DFT results

* hexagonal Pt₂Si₃(0001) surface in P6₃/mmc, 6.0 Å film: PBE work function Φ 4.20 eV
* tetragonal RbKCl₂ in P4/mmm, copper replacing potassium (CuK), 1 in 8: B3LYP computed largest gap near EF 4.865 eV, computed energy of the lowest unoccupied state relative to the highest occupied state 4.865 eV
* triclinic Si₆BiGe₅ in P1, close pair: MACE-MPA-0 (machine-learned potential) E_int of the pair (< 0 for attraction) -0.047 eV
* triclinic Sb₄Se₃Te₃ in P1̄: rVV10 a-axis length 4.261 angstrom, unit-cell edge length b 7.386 angstrom, c-axis lattice parameter 10.23 angstrom
* ScCu3 in I4/mmm, (100) surface, 7.9 Å film: PBEsol D(E) averaged from about 0.2 eV below to about 0.2 eV above EF 0.616 states/eV per atom
* monoclinic LiAsSe₂(110) surface in C2/m, 16.3 Å film: PBEsol mean nearest-neighbour distance 2.468 angstrom, film thickness measured between the outermost atomic centers 13.88 angstrom, minimum interatomic distance 2.338 angstrom
* monoclinic MoReS₄ in Cm, two-dimensional structure, 2 layers: PBE+D3(BJ) energy of cleavage 0.59 J/m^2
* Cu2Sb-type MnAlGe in P4/nmm, neutral Mn vacancy, 24-atom cell: PBEsol D(E) averaged from about 0.4 eV below to about 0.4 eV above EF 0.479 states/eV per atom, spin polarisation of the electronic states near the Fermi level -21.59 %, total magnetic moment per cell 12.58 μ_B, largest on-site spin moment 2.142 μ_B
* trigonal MoGaSi(0001) surface in P3₂12, 6.6 Å film: PBE work function Φ 4.15 eV
* orthorhombic In₃GaP₂Sb₂ in Fmm2: vdW-DF2 (remark: doubtful: it includes the strain energy of another functional's geometry) heat of formation -0.05 eV per atom
* InGaAlN3 in P3m1, (11-20) surface, 9.9 Å film: PBE surface formation energy 1.37 J/m^2
* tetragonal PdNi₂(101) surface in I4/mmm, 12.9 Å film: MACE-MPA-0 (machine-learned potential) surface formation energy 2.03 J/m^2
* rhombohedral Mg₆P₃Br₂Cl in R32: PBE0@PBE computed bandgap 2.42 eV
* rhombohedral InGa₂AlSb₄ in R3m: r2SCAN volume per atom 30.6 Å3/atom
* TaMoS4 in P-6m2, Nb substituting for Ta, 1 in 4: PBE+D3(BJ) a-axis length 3.227 angstrom, c-axis lattice parameter 11.99 angstrom, average distance from the dopant site to its 6 nearest neighbors 2.453 angstrom, volume change per atom -0.135 %
* rhombohedral Sb₂Se₃, two-dimensional structure, 1 layer: PBE+D4 computed bandgap 0.59 eV; vs experiment: bulk Sb2Se3 (phase not stated): band gap 1.2 eV (direct, approximate value)